Computed values

crystal & symmetry & system & functional & result \\
\hline
Ni5As2 & Ibam & (010) surface, d_slab = 11.2 Å & HSE12s & work function 4.54 eV \\
Ag2HgSI2 & Cmc2_1 & (100) surface, d_slab = 20.3 Å & LDA & ionization energy 6.02 eV \\
TaMo3CN & Imm2 & (100) surface, d_slab = 8.5 Å & r²SCAN & mean distance to the nearest neighbour 2.083 Å; distance between the film's outermost nuclei 6.919 Å; shortest distance between two atoms 2.013 Å \\
IrNi & I4_1/amd & (001) surface, d_slab = 5.6 Å & LDA & work function 5.27 eV \\